First-principles data

At the harmonic transition-state theory on r2SCAN+rVV10//rev-vdW-DF2 level, HCOOH* → COOH* + H* on Ru(10-15) with 2.4 Me-amd per nm² (1.69 nm² cell, Me-amd: N,N'-dimethylacetamidinate) (remark: the same calculation in rev-vdW-DF2 missed its lab check on clean surfaces' barriers; no saddle, as the path falls straight to the products) shows a log₁₀ of the forward rate constant k_f (s⁻¹) at 200 °C of 12.8, a log₁₀ of the forward rate constant k_f (s⁻¹) at 300 °C of 12.6, a log₁₀ of the forward rate constant k_f (s⁻¹) at 400 °C of 12.5 and a log10(k_rev/s⁻¹) at 300 °C, per site at unit coverages of 2.1.

At the DFT-r2SCAN level, an O atom (bonded to 2 In and 1 Ga; 3.09 Å from the defect) at an O vacancy holding two H (charge 0; as two H on metals; the missing O was bonded to 1 In, 1 Ga and 1 Zn; nearest metals Ga at 1.7 Å, Zn at 2.0 Å, In at 2.6 Å, Zn at 3.0 Å and In at 3.6 Å) in amorphous InGaZnO4 of low density (5.24 g/cm³) (remark: not checked against measurements; a learned potential made the glass; includes a lasting rearrangement of the glass; with the core hole its sign may differ) shows an initial-state O 1s core-level binding energy shift relative to the O average in the defect-free film of -0.41 eV and a ΔE_B(O 1s, initial state) with respect to the same site in the defect-free cell of 0.02 eV.

At the TASK on r2SCAN geometries level, In2O3:Mn (Ia-3, [Mn] = 9.5×10²⁰ cm⁻³, 3.12% of In sites) (periodic array of neutral dopants, site beside 6 O, at the undoped r2SCAN lattice, site symmetry 2, no spin-orbit coupling) (remark: not checked against measurements; another form is close in energy, and other methods may prefer it) shows a ΔE_VBM (doped − undoped, lowest sublevel, maj. spin) of -0.045 eV, a share of the majority-spin VBM spectral weight carried by the lowest split level of 12 %, a majority-spin VB edge shift (doped − undoped), second-lowest split level of 0.010 eV, a majority-spin spectral weight carried by the second-lowest level arising from the splitting of the valence band maximum (VBM) of 62 %, an energy shift on doping of the third-lowest valence-band-edge state, majority spin of 0.175 eV and a share of spectral weight in the third-lowest sublevel of the split VBM, majority spin of 18 %.

According to r2SCAN with HSE06 band edges, Re replacing Ga (Re_Ga) in α-Ga2O3 (remark: spin-orbit coupling matters here, and is left out; less sure for a partly filled d or f shell; the host's gap may be too narrow) has a (3+/2+) thermodynamic transition level above the valence band edge of 1.81 eV, a (3+/2+) thermodynamic transition level below the conduction band edge of 2.83 eV, a (2+/+) thermodynamic transition level above the valence band edge of 2.29 eV and a (2+/+) thermodynamic transition level below the conduction band edge of 2.35 eV.

At the r2SCAN+rVV10 level, an N atom (bonded to 2 C, and to Hf of the surface) of intact adsorbed pyridine on hydroxylated monoclinic HfO2(-111), with 2.3 terminal OH, 2.3 bridging OH and 2.3 H2O per nm² (coverage 0.76 per nm²) shows a bonded N–C distance of 1.34 angstrom, a nitrogen–hafnium bond distance to the surface of 2.48 angstrom and a height h above the top non-H atom of the adsorbate-free slab of 0.5 angstrom.

At the DFT-r2SCAN level, an O atom (bonded to 2 Ga and 1 Zn at 1.86 to 1.94 Å) in gallium zinc oxide (amorphous, 5 Ga per 1 Zn) (defect-free, quenched sample 3) (remark: such values missed their lab check; a learned potential made the glass) shows a nuclear quadrupole coupling constant C_Q of ¹⁷O of 4.37 MHz and a quadrupolar asymmetry of 0.32.

At the HISS level, an H at an O vacancy site in amorphous Sn Zn oxide with Sn and Zn in the atomic ratio 1:1 (remark: a learned potential made the glass; not checked against measurements; in r2SCAN it would probably ionise first at some sites) shows a std. dev. over sites of the lowest single-hop barrier, H from metal to hydroxyl, charge +1 of 0.39 eV.

At the r2SCAN ΔSCF level, a Ga atom (neighbours O at 1.82, 1.84, 1.85 and 1.87 Å; nearest metal In at 3.11 Å; 2.11 Å from the defect) at an O vacancy (charge +2; the missing O was bonded to 4 Ga; nearest metals Ga at 2.1 Å, Ga at 2.3 Å, Ga at 2.4 Å, Ga at 2.7 Å and Ga at 3.1 Å) in amorphous In-Ga oxide (In:Ga = 1:5) (remark: not checked against measurements; a learned potential made the glass; includes a lasting rearrangement of the glass; without the cell's charged background, about 0.2 eV higher per unit of positive charge) shows a Ga 2p core-level shift (CLS) from the mean Ga binding energy in the pristine film of 0.59 eV.

According to r2SCAN on HSE06 geometries, the vacancy-Hf pair (v_O–Hf_La) in hexagonal La2O3 (charge -3, spin 1, on the O site with 4 La at a mean 2.39 Å, about Cs symmetry, nucleus: O with 4 La at 2.35 to 2.48 Å, 5.91 Å from the atom with the most spin) (remark: the ground state is unsure; in a test radical the isotropic part was over 25% off the all-electron value) has a ¹⁷O isotropic hyperfine coupling constant of -3.14 MHz and an anisotropic part b of the ¹⁷O hyperfine interaction (A∥ = a_iso + 2b) of -0.28 MHz.

At the r2SCAN-D4//ωB97X-D3(BJ) level, the reactant complex of the gas-phase protolysis TaH3Cp2 + HCOOH → TaH2(HCOO)Cp2 + H2 (singlet) (remark: not checked against measurements) shows a H − H(separated reactants) at 298 K of -40.0 kJ mol⁻¹.

According to RPBE, an isolated Co adatom on Mo(110) whose top layer contains Cr at a fraction of 1/4 (remark: the same calculation in r2SCAN+rVV10 missed its lab check on metal adatoms; functionals disagree on its spin; the added element's arrangement is assumed) has an adsorption energy relative to the free atom (negative = bound) of -4.040 eV.

At the optB86b-vdW on r2SCAN geometries level, Mg dissolved in Zr (No. 194) (remark: the same calculation in r2SCAN missed its lab check on differences between solutes) shows an equilibrium E_a for diffusion via vacancies, from the ground-state site of 2.81 eV.

According to HSE06 on r2SCAN geometries, an O atom (bonded to 3 In and 1 Zn; 3.00 Å from the defect) at an O vacancy with one H 2.5 Å away (charge -1; as H on metal; the missing O was bonded to 2 In and 2 Zn; the metals nearest to the vacant site are In at 1.6 Å, In at 1.9 Å, In at 2.5 Å, Zn at 2.5 Å and Zn at 2.8 Å) in amorphous In-Ga-Zn-O (In:Ga:Zn = 5:1:6) (remark: such values missed their lab check; a learned potential made the glass; it may ionize in a larger cell; metals trap two of the electrons, and in HSE06 such forms are almost never as stable as charge +1; includes a lasting rearrangement of the glass; the sign means little, as η is near 1) has a nuclear quadrupole coupling constant C_Q of ¹⁷O of 2.60 MHz.

According to ωB97M-V/SMD//B3LYP-D4, the Si(CH3)(OH)2-OH + H2O reaction (aqueous, H3PO4-assisted, Si-O cleavage, low-k OSG cluster model) (3 further explicit waters, etchant at 1 mol/L, associative path) (remark: this method missed its lab check; the change with temperature is unreliable) has an effective activation Gibbs energy at 80 °C (maximum rise above the lowest preceding minimum, reactants included) of 95.1 kJ mol⁻¹, a log10 of the pseudo-first-order Eyring rate constant per bond in s⁻¹ at 80 °C and 1 mol/L etchant of -1.2, an effective activation Gibbs energy at 160 °C (maximum rise above the lowest preceding minimum, reactants included) of 112.7 kJ mol⁻¹ and a log10 of the pseudo-first-order Eyring rate constant per bond in s⁻¹ at 160 °C and 1 mol/L etchant of -0.6.

According to DFT-r2SCAN, interstitial hydrogen near the interfaces of a ZrO2/SiO2 bilayer dielectric on Si(001) (1.4 Å into the amorphous ZrO2 from interface 3, the second interface of SiO2 with ZrO2, bonded to 1 O at charge +1, bonded to 2 Zr at charge -1, Fermi level at the VBM of Si, against H2 molecules) (remark: one site in one model; not checked against measurements) has a formation energy for a defect charge of +1 of -0.09 eV.

According to LAK on r2SCAN geometries, a Zn atom (bonded to 4 O; 2.43 Å from the defect) at an O vacancy (charge 0; the missing O was bonded to 4 Zn; nearest metals Zn at 1.5 Å, Zn at 1.5 Å, Zn at 1.9 Å, Zn at 2.4 Å and Zn at 3.4 Å) in gallium zinc oxide (amorphous, 1 Ga per 5 Zn) (remark: such values missed their lab check; a learned potential made the glass) has a C_Q(⁶⁷Zn) of 33.8 MHz.